{"compound": "tetragonal perovskite BaTiO3", "system": "iridium-on-barium substitution (Ir_Ba)", "method": "r2SCAN meta-GGA", "remark": "the perfect host is probably unstable at 0 K; the spin is unsure", "unpaired electron count at charge +5": 0.0, "unpaired electron count at charge +4": 1, "unpaired electron count at charge +3": 0.0, "unpaired electron count at charge +2": 1, "unpaired electron count at charge +1": 0.0, "unpaired electron count at charge 0": 1}
{"compound": "normal spinel MgAl2O4", "system": "iron interstitial (Fe_i)", "method": "r2SCAN meta-GGA", "remark": "a lower state may be missing", "unpaired electron count at charge +3": 5, "unpaired electron count at charge +2": 4, "unpaired electron count at charge +1": 3, "unpaired electron count at charge 0": 2, "unpaired electron count at charge -1": 1, "μ_Fe in the PAW sphere at defect charge state q = +3 [Bohr magnetons]": 4.08}
{"compound": "Ge4SeS3", "space_group": "P-1", "system": "Re on Ge's site, an ordered alloy, on the 2i site with 2 S + 1 Se neighbours at a mean 2.48 Å", "method": "r2SCAN+rVV10", "remark": "the spin is unsure", "unpaired electron count at charge +1": 2, "unpaired electron count at charge 0": 1, "unpaired electron count at charge -1": 0.0, "μ_Re in the PAW sphere at defect charge state q = +1 [Bohr magnetons]": 1.40, "μ_Re in the PAW sphere at defect charge state q = 0 [Bohr magnetons]": 0.79}